We ran rev-vdW-DF2 on the band of the Si-O stretch of OH bonded to Hf and Si (one mode per cell) at the reacting site after the step O-HfI3* + H → O-HfI2* + HI (earlier: HfI4 binds at O-H and loses I as HI) on α-cristobalite SiO2(101) with a single-silanol density of 4.9 nm⁻² (1.6 nm² per periodic cell) (remark: the product may have lower forms) and found that its mean length of the stretching bonds is 1.697 Å.